| Formula | Symmetry | System | Method | Remark | Result |
|---|---|---|---|---|---|
| alpha-quartz SiO2 | P3221 | vacancy of O next to interstitial H, charge 0, spin 1/2, about C1 symmetry, nucleus: Si with 3 O at 1.62 to 1.64 Å, with the most spin | DFT-HSE06 | this charge is never the stable one; the isotropic part lacks core polarization | weakest principal silicon-29 hyperfine coupling -1109 MHz; intermediate-magnitude principal value of the ²⁹Si hyperfine tensor -1110 MHz; ²⁹Si HF tensor principal value Aii (largest in magnitude) -1287 MHz |
| low-density a-InGaZnO4 (ρ = 5.53 g/cm³) | - | Ga atom (bonded to 4 O at 1.80 to 1.94 Å), defect-free quenched configuration #2 | LAK on r2SCAN geometries | such values missed their lab check; a learned potential made the glass; the sign means little, as η is near 1 | ⁷¹Ga quadrupole coupling C_Q (eQV_zz/h) -21.4 MHz |
| breakdown of CCHCHCHC already adsorbed on ruthenium (10-11) into CHCHC* and CHC* | - | - | optB88-vdW//rev-vdW-DF2 | not checked against measurements | reaction energy E_rxn, non-interacting separate adsorbates 0.23 eV |
| freestanding (011)-oriented HfO2 thin film 8 cation layers thick, cut from the ferroelectric orthorhombic Pca2_1 phase | - | polar c axis, 37 Å² surface cell with 2 H2O adsorbed per face and 1 H⁺ moved from the P+ face to the P− face | r2SCAN+rVV10 | not checked against measurements; sensitive to the arrangement of H; the k-mesh can miss a band edge | ionization potential E_vac − E_VBM at the positively polarized surface 7.19 eV; ionisation energy I of the surface with negative bound charge 5.81 eV; E_vac − E_CBM at the positive polar face 2.48 eV; electron affinity χ of the negatively poled surface 1.11 eV; calculated E_gap (counting any surface states) 4.7 eV |